DFT results

DFT-PBEsol run on Pt2Ge (#194), under 15 GPa finished: mean atomic volume = 14.2 Å3/atom
MACE-MPA-0 (machine-learned potential) run on MnGa4 (#229), +3.6% equibiaxial strain in (001) finished: ΔE vs. the undeformed cell = 18.39 meV atom⁻¹, average in-plane stress (σ_xx + σ_yy)/2 (tensile > 0) = 4.343 GPa
DFT-PBEsol run on Mn3AgZn2 (Cmmm) (remark: doubtful) finished: unit cell dimension b = 11.55 Å
SevenNet-l3i5 (machine-learned potential) run on InGa4AlAs6 (P3m1) (remark: without LO-TO splitting) finished: ω_max(Γ) = 324 1/cm
DFT-PBE run on CdZnNbVO7 (#1), -3% biaxial strain parallel to (001), zero out-of-plane strain finished: calculated E_g^dir = 2.912 eV
PBE+D3(BJ) run on MoSTe (#8), +4.5% uniaxial deformation along [001] finished: ΔE vs. the undeformed cell = 16.68 meV atom⁻¹, uniaxial stress σ (positive in tension) = 5.573 GPa
DFT-PBE run on Sn3SiO8 (#65), +2% equibiaxial strain in (100) finished: maximum first-shell bond length around oxygen = 2.073 Å, strain perpendicular to the (100) plane = -0.821 %
DFT (r2SCAN) run on CoZr3O4F6 (Fm-3m) finished: largest local spin magnetic moment μ_spin = 2.760 μ_B
MEAM (force field) run on C3Si2 (#160), -2% equibiaxial strain in (11-20) finished: ΔE vs. the undeformed cell = 4.951 meV atom⁻¹, average in-plane stress (σ_xx + σ_yy)/2 (tensile > 0) = -10.05 GPa
DFT (LDA) run on Au2InAs (#31), using the Pt2InAs cell parameters finished: near-Fermi-level density of states (DOS, window half-width ≈ 0.2 eV) = 0.305 states/eV per atom
hybrid DFT (HSE06) run on InAl2GaAs3Sb (#1) finished: calculated energy band gap = 1.18 eV
DFT-PBEsol run on CoNiSi2 (#31), -0.5% equibiaxial strain in (100) finished: near-Fermi-level density of states (DOS, window half-width ≈ 0.2 eV) = 0.354 states/eV per atom